Calculations on Pb at the Ag position (Pb_Ag) (4-fold site) in Ag6GeSO8 (I41/amd) (1 in 12) with SevenNet-0+D3(BJ) (machine-learned potential) yield a substitution energy of -1.76 eV.

Calculations on a neutral In vacancy (site 2 of 2) in In3Ga2N5 (Imm2) (30-atom cell) with DFT (PBEsol) yield a net spin moment of the cell of 3 μB and a largest spin moment on one atom of 0.564 μB.

With DFT (LDA), we obtain for Y substituting for Pd in VPd3 (Pm-3m) (1 in 24) a density of states within about 0.4 eV of the Fermi level of 1.100 states/eV per atom, a spin polarisation near the Fermi level of 68.17 % and a largest spin moment on one atom of 1.481 μB.

Calculations on the (010) face of Ag5In2Sn2 (P-1) (20.3 Å film) with HISS (remark: doubtful: it includes the strain energy of another functional's geometry) yield a surface energy of 0.54 J/m².

Calculations on Zr6C3N2 (C2/m) with SG4 yield a density of states within about 0.4 eV of the Fermi level of 0.311 states/eV per atom.

With mBEEF, we obtain for Se at the N position (Se_N) (site 4 of 6) in SrMoN3 (P1) (1 in 18) a calculated widest gap near the Fermi level of 0.298 eV and a calculated gap between filled and empty levels of 0.000 eV.

Calculations on a neutral Sc vacancy (next to 2 Ag and 6 Al) in Sc4AgAl3 (Pmmm) (32-atom cell, from the pure elements) with DFT (PBEsol) yield a formation energy of 1.50 eV.

Calculations on Rb2KTa2NbO9 (P3m1) with MACE-MPA-0 (machine-learned potential) yield a formation energy of -2.68 eV per atom.

Calculations on Sc4PdNi2Zn (R-3m) with DFT (PBEsol) yield a density of states within about 0.2 eV of the Fermi level of 0.772 states/eV per atom, a shear modulus (Hill average) of 36.30 GPa, a Young's modulus (Hill average) of 98.13 GPa, an elastic constant C11 of 166.6 GPa, an elastic constant C12 of 85.56 GPa and an elastic constant C13 of 78.82 GPa.

Calculations on Fe5Co6Al (Immm) with PBEsol+DMFT yield a largest lasting moment of a d shell in the paramagnet of 2.407 μB and a largest instantaneous moment of a d shell of 2.670 μB.

With HISS, we obtain for the (100) face of Tl5BiTe4 (C2/m) (9.6 Å film) a calculated smallest direct gap of 1.221 eV.

With hybrid DFT (HSE06), we obtain for Mg at the In position (Mg_In) in InGaSSe (P2/m) (1 in 8) (remark: doubtful: it includes the strain energy of another functional's geometry) a substitution energy of 0.52 eV.

Calculations on a neutral Sc monovacancy (V_Sc) (site 1 of 4) in Sc4InAlN6 (Pm) (24-atom cell) with DFT (r2SCAN) yield a mean outward shift of the defect site's first shell of neighbours of 0.144 Å and a largest shift of a host atom of 0.163 Å.

With DFT (r2SCAN), we obtain for Rh2AlGa (P21) a density of 9.059 g/cm³, a mean distance to the nearest neighbour of 2.510 Å, a mean distance from Al to its 13 nearest neighbours of 2.756 Å and a mean distance from Ga to its 13 nearest neighbours of 2.762 Å.

With MACE-MPA-0 (machine-learned potential), we obtain for a neutral N-on-Si antisite in CaRhSiN (P4/nmm) (32-atom cell, from the pure elements) a formation energy of 3.12 eV.

With r2SCAN+D3(BJ)-ATM, we obtain for Zr at the Lu position (Zr_Lu) (site 2 of 3) in Lu2Te3 (R-3) (1 in 12) a calculated widest gap near the Fermi level of 0.557 eV and a calculated gap between filled and empty levels of 0.000 eV.

With DFT (r2SCAN), we obtain for a neutral Rh monovacancy (V_Rh) in a sheet of RhPoBr (36-atom cell, from the pure elements) a formation energy of 1.60 eV.

Calculations on Cu at the Au position (Cu_Au) (next to 6 Al) in Sr2Au5Al5 (Pmmm) (1 in 10) with hybrid DFT (HSE06) yield a density of states within about 0.4 eV of the Fermi level of 0.309 states/eV per atom.

Calculations on the (100) surface of CdC4N2H4Cl2 (C2/m) (5.8 Å film) with DFT (r2SCAN) yield an ionization energy of 6.61 eV.

Calculations on Zr2SeTe3 (Pm) with DFT (LDA) (remark: doubtful: it includes the strain energy of another functional's geometry) yield a formation energy of -0.98 eV per atom.

With mBEEF, we obtain for Ru2IrRhCo (C2/c) a magnetic moment of 0.35 μB per atom.

With MACE-MPA-0 (machine-learned potential), we obtain for Zn2CuAg12 (Immm) a transverse speed of sound in a polycrystal of 1.513 km/s and an elastic Debye temperature of 196.9 K.

Calculations on the (100) surface of CeCoSb2 (P4/nmm) (4.3 Å film) with DFT (PBEsol) yield a work function of 4.12 eV.

Calculations on W substituting for Mn in B2 NiMn (Pm-3m) (12.5% W) with WC yield a density of states within about 0.4 eV of the Fermi level of 0.992 states/eV per atom, a spin polarisation near the Fermi level of -33.37 %, a net spin moment of the cell of 29.37 μB and a largest spin moment on one atom of 3.498 μB.

Calculations on a (110)-oriented film of CaNbRh2 (about 9 Å thick (on the ordered crystal's own axes), with Li for the outermost Ca) with DFT (r2SCAN) yield a calculated band gap of 0.00 eV.

With PET-OMat-S (machine-learned potential), we obtain for the (001) face of Y5InSe4 (I4/m) (8.7 Å film) a surface energy of 0.43 J/m².

Calculations on the (10-11) face of Li2SrAg2P2 (R-3m) (11.0 Å film) with DFT (PBEsol) yield a surface energy of 1.21 J/m².

Calculations on MoRuIr6Co4 (P-1) with vdW-DF-cx (remark: doubtful: it includes the strain energy of another functional's geometry) yield an energy of mixing from RuIr3Co2 and MoIr3Co2 in the C2/m structure of -15.93 meV/atom.

With r2SCAN+rVV10, we obtain for the (010) face of PdNiTe (Pnma) (7.5 Å film) a density of states within about 0.2 eV of the Fermi level of 0.696 states/eV per atom.

With r2SCAN+rVV10, we obtain for a neutral Si monovacancy (V_Si) in CaFe2Si2 (I4/mmm) (25-atom cell, from the pure elements) (remark: doubtful: it includes the strain energy of another functional's geometry) a formation energy of 2.42 eV.

With EAM (force field), we obtain for Ta2MoFe (Fm-3m) a volume of 15.4 Å³ per atom.

With hybrid DFT (HSE06), we obtain for Rb at the Ba position (Rb_Ba) in Ruddlesden-Popper Ba2ZrO4 (I4/mmm) (1 in 10) (remark: doubtful: it includes the strain energy of another functional's geometry) a substitution energy of 5.11 eV.